DFT results

unsupported (110) slab of rutile TiO₂ (space group P42/mnm) containing 6 cation layers, bare 2×1 supercell of 38 Å² with 1 Al substituting for Ti and 1 interstitial H, dopants in the surface cation layer by r²SCAN+rVV10 (remark: this method missed its lab check) => energy of segregation from the centre of the film (negative if exothermic) -0.207 eV per Al